Simulation summary

[DFT-HSE06] YbTaH₇ (space group P2₁/m, monoclinic): computed smallest valence-to-conduction band separation at the same k-point = 1.16 eV, computed band gap with SOC = 0.62 eV, computed lowest direct bandgap including spin-orbit interaction = 0.62 eV
[r2SCAN+rVV10] Sr₂GeS₄ (space group Pnma, orthorhombic): computed smallest valence-to-conduction band separation at the same k-point = 2.65 eV
[r2SCAN+rVV10] Rb2AgCrS4 (space group Fddd): computed smallest valence-to-conduction band separation at the same k-point = 0.27 eV
[DFT-HSE06] Rb₂Pb(CO₃)₂ (space group R3̄m, rhombohedral): computed smallest valence-to-conduction band separation at the same k-point = 5.09 eV, computed band gap with SOC = 4.57 eV, computed lowest direct bandgap including spin-orbit interaction = 4.73 eV
[DFT-HSE06] CoAl2TeO8 (space group Cmmm): computed smallest valence-to-conduction band separation at the same k-point = 2.31 eV, computed band gap with SOC = 2.02 eV
[DFT-HSE06] C₃₆H₁₆F₁₀O₂ (space group P1̄, triclinic): computed smallest valence-to-conduction band separation at the same k-point = 2.42 eV, computed band gap with SOC = 2.42 eV
[DFT-HSE06] Rb₃HI₂ (space group P3̄m1, trigonal): computed smallest valence-to-conduction band separation at the same k-point = 4.53 eV, computed band gap with SOC = 4.31 eV, computed lowest direct bandgap including spin-orbit interaction = 4.46 eV
[DFT-HSE06] BSeF (space group R3m): computed smallest valence-to-conduction band separation at the same k-point = 5.10 eV, computed band gap with SOC = 3.92 eV, computed lowest direct bandgap including spin-orbit interaction = 4.97 eV